1. V_O near the interface of HfO₂/SiO₂ on Si₀.₅Ge₀.₅(001) pseudomorphically strained to Si, 2.2 Å into the amorphous SiO2 from interface 1, the upper (001) face of Si0.5Ge0.5 against SiO2, at a site bonded to 2 Si: DFT-r2SCAN (remark: one site in one model; shallow levels aren't counted) thermodynamically stable charge state for all Fermi levels in the Si₀.₅Ge₀.₅ gap 0.00 e
2. O vacancy in the near-interface region of SiO₂ on strained Si₀.₅Ge₀.₅(001) (matched to Si), distance to interface 1 = 2.7 Å, in a-SiO₂, Si coordination number 2: TASK (remark: one site in one model; shallow levels aren't counted) thermodynamically stable charge state for all Fermi levels in the Si₀.₅Ge₀.₅ gap 0.00 e